Computed values

DFT (PBEsol) predicts that Ba2PbTiO6 (space group Fm-3m) has a volume of 14.0 Å³/atom.